Calculated properties

formula; case; method; remark; result
isolated slab with 8 metal-atom layers built from bulk ferroelectric Pca21 ZrO2 in the (010) orientation; top and bottom surfaces each losing 2 O per 27 Å² cell and gaining 2 F per O lost, polar direction c; PBEsol on r²SCAN+rVV10 geometries; not checked against measurements; "surface energy per unit area (mean of both faces, relative to the crystal and free HF and H2O at 0 K) -1.00 J/m2; relative energy (references: monoclinic P21/c bulk, free HF and free H2O, 0 K) -157.1 meV per cation; E(parent bulk) − E(monoclinic P21/c bulk) 52.3 meV per cation; total-energy change per oxygen atom of the bare film replaced by 2 F, with uptake of HF and release of H2O (exothermic if negative) -2.268 eV; absolute vacuum-level difference between the two surfaces 0.00 eV"
freestanding (100)-oriented antipolar Pbca HfO2 thin film with a thickness of 6 cation layers; indices based on a 10.0 × 5.2 × 5.0 Å unit cell, bare surfaces; r²SCAN+rVV10; not checked against measurements; "surface energy per unit area (mean of both faces) 2.37 J/m2; energy above the bulk monoclinic (P21/c) polymorph 672.4 meV per cation; E(parent bulk) − E(monoclinic P21/c bulk) 24.0 meV per cation; absolute vacuum-level difference between the two surfaces 0.00 eV"